Cs2CuO3 (P-1) by r2SCAN+rVV10 -> ρ$_{calc}$ 4.52 g/cm³, E$_{compound}$ − E$_{competing}$ phases 266 meV per atom, cohesive energy E$_c$ 3.31 eV/atom
rhombohedral Tc$_2$MnNiO$_6$ (#146) by r2SCAN+U -> ρ$_{calc}$ 6.17 g/cm³, E$_{compound}$ − E$_{competing}$ phases 24 meV per atom
KTcO(PO4) (Pnma) by r²SCAN -> ρ$_{calc}$ 3.90 g/cm³, E$_{compound}$ − E$_{competing}$ phases 54 meV per atom, cohesive energy E$_c$ 5.19 eV/atom
monoclinic In$_2$Pt$_4$K$_3$ (#15) by r²SCAN -> ρ$_{calc}$ 9.55 g/cm³, E$_{compound}$ − E$_{competing}$ phases 52 meV per atom, cohesive energy E$_c$ 3.67 eV/atom, D(E$_F$) 0.34 per eV per atom
tetragonal Pd$_2$BaP$_2$ (#139) by r²SCAN -> ρ$_{calc}$ 7.21 g/cm³, E$_{compound}$ − E$_{competing}$ phases 81 meV per atom, cohesive energy E$_c$ 4.22 eV/atom, D(E$_F$) 0.38 per eV per atom
DyMg3 (Pm-3m) by GGA-PBE -> ρ$_{calc}$ 3.85 g/cm³, E$_{compound}$ − E$_{competing}$ phases 23 meV per atom, D(E$_F$) 0.94 per eV per atom
hexagonal Sn$_3$Rh$_9$Lu$_3$Si$_2$ (#189) by r²SCAN -> ρ$_{calc}$ 11.02 g/cm³, E$_{compound}$ − E$_{competing}$ phases -36 meV per atom, cohesive energy E$_c$ 5.71 eV/atom, D(E$_F$) 0.19 per eV per atom
HgPt2Se3 (R-3m) by r2SCAN+rVV10 -> ρ$_{calc}$ 9.39 g/cm³, E$_{compound}$ − E$_{competing}$ phases 55 meV per atom, cohesive energy E$_c$ 3.88 eV/atom; vs experiment: HgPt2Se3 (jacutingaite, P-3m1): density = 10.9 g/cm³ (synthetic)